* bare Mo(110) surface, surface Mo atom (bonded to 10 Mo, and to Si and I of the adsorbate; 0.1 Å above the adsorbate-free surface's top heavy atom; one of 3 alike) beside reacted SiI4 (split into Si (on Mo) and 4 × I (on Mo)), coverage = 0.89/nm2: RPBE ΔSCF on r²SCAN+rVV10 geometries (remark: its lab check passed, but had no case like this; other products may be lower) Mo 3d5/2 BE (vs. E<sub>F</sub>, one-point calibration to experiment) 227.75 eV, Mo 3d5/2 CLS relative to the substrate component -0.15 eV